First-principles data

breithauptite (NiSb) (P63/mmc), +2% biaxial strain in the (0001) plane by DFT-r2SCAN => density of electronic states g(E) within roughly 0.2 eV on either side of the Fermi level 0.530 states/eV per atom, mean magnitude of the group velocity on the Fermi surface 5.906 10⁵ m/s, E(ε) − E(0) 9.191 meV per atom, average in-plane normal stress (+ tensile, − compressive) 4.027 GPa